Computed values

DSH run on BaSrSbCl (R3m) finished: calculated E_g^dir = 2.295 eV
MACE-MPA-0 (machine-learned potential) run on CdZn4O5 (Immm, No. 71) finished: G_Hill = 52.90 GPa, E_Hill = 142.7 GPa, ν (Hill average) = 0.349, polycrystalline longitudinal sound velocity = 5.742 km/s, isotropic aggregate V_S = 2.764 km/s, θ_D from elastic constants = 417.4 K
RS-DDH run on AlPSe (P2_1/m, No. 11) finished: calculated E_g^dir = 1.769 eV
r²SCAN run on Mg7Li (P-6m2, No. 187) finished: enthalpy of formation = 0.0 eV per atom
r²SCAN run on BiTe (Fm-3m, No. 225) finished: N(E) within ~0.4 eV of E_F = 0.756 states/eV per atom
HSE06 run on Ni4Cd3Al (I4/mmm, No. 139) finished: N(E) within ~0.2 eV of E_F = 0.420 states/eV per atom
MACE-MPA-0 (machine-learned potential) run on SrO2 (I4/mmm), +1% uniaxial strain along [100] finished: strain energy E_s = 0.593 meV atom⁻¹, uniaxial stress (+ tensile, − compressive) = 1.317 GPa
PET-MAD-S 1.6 (machine-learned potential) run on PaRu2In (Fm-3m, No. 225) finished: G_Hill = 49.35 GPa, E_Hill = 134.2 GPa, second-order elastic constant C11 = 209.1 GPa, second-order elastic constant C12 = 133.8 GPa, second-order elastic constant C44 = 59.17 GPa, ν (Hill average) = 0.359